Calculated properties

| Crystal | Method | Result |
|---|---|---|
| CH3C adsorbate on Ir(211) | rev-vdW-DF2 | smallest bond length between C of the adsorbate and Ir of the surface 2.01 Å; d(C–C) in the adsorbate 1.49 Å; C–H bond distance in the adsorbate 1.10 Å |
| CHCHCC adsorbed on Al/Ir-terminated IrAl(110) | rev-vdW-DF2 | smallest bond length between C of the adsorbate and Ir of the surface 1.95 Å; smallest bond length between C of the adsorbate and Al of the surface 2.18 Å; r_max(C–C), adsorbate-internal bonds 1.44 Å; C–H bond distance in the adsorbate 1.10 Å |